First-principles data

r2SCAN with semicore states gives an O atom (bonded to 3 Ga at 1.91 to 1.97 Å) in amorphous In-Ga-Zn oxide (In:Ga:Zn = 2:2:1) (defect-free, quenched sample 5) (remark: such values missed their lab check; a learned potential made the glass) a ¹⁷O quadrupolar coupling constant C_Q of 4.84 MHz. rev-vdW-DF2 predicts that the reaction Al(CH3CH(CH2)CH3)(CH3)* → Al(CH3CH(CH2)CH3)* + CH3* on Al-terminated Al3Ta(110) (remark: this method puts whole depositions too far uphill) has a ΔE$_{rxn}$ (species adsorbed separately) of 0.24 eV. GGA-PBEsol gives the band of the Ge-H stretch of GeH bonded to three Ge (4 modes per cell) at the reacting site after the step Ge-H* + Hf(NEtMe)4 → Ge-Hf(NEtMe)3* + HNEtMe on H–Ge(100)(2×1) with one Ge–H bond per dimer atom (supercell cross-section 1.3 nm²) (remark: the product may have lower forms) an intensity-weighted ⟨ν̃_harm⟩ of 1970 1/cm. r2SCAN on HSE06 geometries gives a nitrogen-on-carbon substitution adjacent to a phosphorus-on-carbon substitution in 4H-silicon carbide (4H polytype, charge +1, spin 1/2, on the hexagonal site of C and the hexagonal site of C, about C1 symmetry, nucleus: Si with 3 C at 1.87 to 1.89 Å and 1 N at 1.90 Å, 2.74 Å from the atom with the most spin) (remark: sensitive to the k-mesh; the isotropic part lacks core polarization) an isotropic part of the ²⁹Si hyperfine tensor of 2.71 MHz and an anisotropic HF interaction constant b for ²⁹Si (defined by A∥ = a + 2b) of -5.54 MHz. LAK with a full core hole on r2SCAN geometries predicts that an O atom (neighbours Ga at 1.81 Å (which has 4 O), Ga at 1.86 Å (4 O), In at 2.23 Å (6 O); 2.62 Å from the defect) at an O vacancy (charge +2; the missing O was bonded to 1 In, 1 Ga and 2 Zn; nearest metals Zn at 1.9 Å, Ga at 2.1 Å, Zn at 2.5 Å, In at 3.0 Å and Ga at 3.1 Å) in non-crystalline InGaZnO$_4$ (smeared by 1 eV, energy axis anchored to the peak position measured for ZnO) (remark: such values missed their lab check; a learned potential made the glass) has an O K-edge onset energy (σ = 0.25 Mb) of 532.26 eV, a centroid energy of the O K-edge absorption spectrum between 528 and 548 eV of 538.75 eV, an energy position of peak 1 of 2 in the O K-edge X-ray absorption near-edge structure of 534.0 eV and an energy of the 2nd of 2 peaks in the O K-edge XANES of 541.4 eV. HSE06-D3(BJ)//r2SCAN+rVV10 gives the reaction MoOF4 → MoOF3* + F* on hydroxylated (-111) surface of monoclinic ZrO$_2$, with 4.5 bridging OH groups per nm² (simulation cell cross-section 1.33 nm²) (remark: not checked against measurements) an adsorbed-product state energy with respect to the isolated reactants of -1.81 eV. HSE06 hybrid DFT predicts that an arsenic-vacancy complex in silicon (charge-state-specific ground-state geometry) has a formation energy relative to the unstrained crystal at -1.5% hydrostatic volume strain, charge +1, Fermi energy at the valence band edge of -121 meV, a formation energy relative to the unstrained crystal at +1.5% hydrostatic volume strain, charge +1, Fermi energy at the valence band edge of 89 meV, a formation energy relative to the unstrained crystal at -2% biaxial strain in the (001) plane, most stable orientation, defect charge +1, Fermi energy at the valence band edge of -423 meV, a formation energy relative to the unstrained crystal at +2% biaxial strain in the (001) plane, most stable orientation, defect charge +1, Fermi energy at the valence band edge of 181 meV, a change in defect formation energy at -1% strain under uniaxial stress along [110] for charge state +1, most favorable orientation, Fermi level at the VBM of -114 meV and a change in defect formation energy at +1% strain under uniaxial stress along [110] for charge state +1, most favorable orientation, Fermi level at the VBM of 12 meV. a collision-limit estimate on ωB97M(2)//PBE0-D3(BJ) predicts that the gas-phase reaction ReCp(CO)2(NMe3) → ReCp(CO)(NMe3) + CO (remark: not checked against measurements) has an upper-bound log10 k(p→∞) at 200 °C, with k in s⁻¹ of -10.9, an upper-bound log10 k(p→∞) at 300 °C, with k in s⁻¹ of -5.7 and an upper-bound log10 k(p→∞) at 400 °C, with k in s⁻¹ of -2.1. CCSD(T)//ωB97X-D3(BJ) predicts that the gas-phase ion-pair formation e⁻ + Zr(SH)3 → Zr(SH)2⁺ + SH⁻ + e⁻ (remark: not checked against measurements) has a 0 K thermochemical threshold energy of 8.61 eV. ωB97M-V//ωB97X-D3(BJ) predicts that gaseous Ni(PH3) (name: (phosphine)nickel) has a weight of Ni-centered 4s orbitals in the relaxed anion's excess-electron orbital of 65 %, a weight of Ni-centered 3d orbitals in the relaxed anion's excess-electron orbital of 14 %, a weight of H-centered 1s orbitals in the relaxed anion's excess-electron orbital of 7 %, a proportion of the additional electron's orbital in the relaxed negative ion not described by the free atoms' occupied shells of 7 % and a √⟨r²⟩ of the excess-electron orbital at the anion's equilibrium structure of 2.4 Å. B3LYP-D4/C-PCM with no outer waters predicts that the aqueous [CrF$_4$(OH)(H$_2$O)]²⁻ ion (octahedral coordination, spin quartet) has an O–H distance for the bond involving the most positive hydrogen atom of 0.971 Å, a zero point energy E$_{ZP}$ of 116.0 kJ/mol and a CN(Cr) of 6. transition-state theory on ωB97M-V//r2SCAN+rVV10 predicts that the reaction O-[C4H12NSi]* + Hf(NMe2)4 → O-Hf(NMe2)3* + [C4H12NSi]NMe2 (Hf(NMe2)4 = tetrakis(dimethylamido)hafnium) at a full inhibitor layer of bis(dimethylamino)dimethylsilane (bound by SiMe2(NMe2)2 + H* → SiC4H12N* + C2H7N; 1.8 per nm²) on amorphous Al2O3 with 7.2 OH per nm² (1.11 nm² cell, gas at 10 Pa) (remark: not checked against measurements; from a constrained structure, not a true saddle; one patch of a glass that a learned potential made; the slab has a lower form; with estimated vibrations) has a log10 k$_{fwd}$ (k$_{fwd}$ in s⁻¹, adsorbed reactant) at 250 °C of -7.8.